Q: What does r²SCAN give for Mo4Ir (I4/m, no. 87)?
A: The bulk modulus is 285 GPa.

Task: estimate the BLYP result for vacancy-ordered double perovskite Cs2SnCl6 (Fm-3m).
Answer: bulk modulus 7 GPa

Task: estimate the PBEsol result for Cr4Zn2CO (P-3m1, no. 164) (remark: not the ground state; doubtful).
Answer: bulk modulus 198 GPa

Q: What does rev-vdW-DF2 give for H2Mg2O3 (P-3m1, no. 164)?
A: The bulk modulus is 64 GPa.

Task: estimate the HSE06 result for TaZn3 (P-6m2, no. 187).
Answer: bulk modulus 109 GPa

Task: estimate the r²SCAN result for Ti2AlC MAX phase (P63/mmc, no. 194).
Answer: bulk modulus 147 GPa
When it is measured, the bulk modulus is 144 GPa (MAX phase).

Q: What does MACE-MPA-0 (machine-learned potential) give for Cs6O2ClBr (Cmmm, no. 65)?
A: The bulk modulus is 17 GPa.

Task: estimate the MACE-MPA-0 (machine-learned potential) result for TiSiO4 (Cmmm, no. 65).
Answer: bulk modulus 249 GPa